| Compound | Space group | Case | Method | Remark | Result |
|---|---|---|---|---|---|
| Cd2Zn2SeTe3 | P3m1 | - | Stillinger-Weber (force field) | - | elastic stiffness constant C$_{44}$ 21.93 GPa; Poisson's ratio (Voigt–Reuss–Hill average) 0.309; polycrystalline P-wave velocity 3.761 km s⁻¹; shear sound speed (polycrystalline) 1.979 km s⁻¹; Debye temperature from elastic constants 213.3 K |
| Sr$_2$WO$_5$ | C2/c, monoclinic | - | MACE-MPA-0 (machine-learned potential) | - | average volume per atom 15.3 A^3/atom |
| LaAuS$_2$ | P2$_1$/m, monoclinic | +3.6% strain along [100], no Poisson relaxation | PBEsol | without LO-TO splitting | ω$_{max}$(Γ) 376 cm⁻¹ |
| ordered BaSr$_{0.5}$Ca$_{3.5}$Cd | I4mm, tetragonal | - | BEEF-vdW | - | electronic DOS in a window of about ±0.4 eV centered on the Fermi energy 1.212 states/eV per atom |